Calculations on an O atom (bonded to 1 In, 1 Ga and 2 Zn; 3.67 Å from the defect) at an O vacancy (charge +2; the missing O was bonded to 2 Ga and 1 Zn; nearest metals Ga at 1.8 Å, Zn at 2.0 Å, Ga at 2.7 Å, Zn at 3.0 Å and Zn at 3.5 Å) in amorphous In-Ga-Zn-O (In:Ga:Zn = 1:3:6) with HSE06 on r2SCAN geometries (remark: such values missed their lab check; a learned potential made the glass; includes a lasting rearrangement of the glass) yield a ¹⁷O quadrupolar coupling constant C_Q of 2.19 MHz.

With DFT-r2SCAN, we obtain for wurtzite ZnO with Na on 8.33% of the cation sites and Al on 8.33% of the cation sites (stress-free, one quasi-random Zn40Na4Al4O48 cell) (remark: not checked against measurements) a static dielectric constant perpendicular to c at fixed strain of 8.78 and a c-axis static dielectric constant, strain-clamped of 9.61.

With RPBE//rev-vdW-DF2, we obtain for the reaction Ir(acac)* + H* → Ir* + Hacac* on Al/Ir-terminated IrAl(110) (Hacac: acetylacetone (enol), acac: acetylacetonate) a ΔE‡ from the separately adsorbed reactants of 1.57 eV.

Calculations on a Ga atom (bonded to 4 O at 1.84 to 1.87 Å) in underdense amorphous InGaZnO₄ of density 5.53 g/cm³ (defect-free, quenched sample 5) with r2SCAN with semicore states (remark: such values missed their lab check; a learned potential made the glass; the sign means little, as η is near 1) yield a nuclear quadrupole coupling constant C_Q of ⁷¹Ga of 14.2 MHz.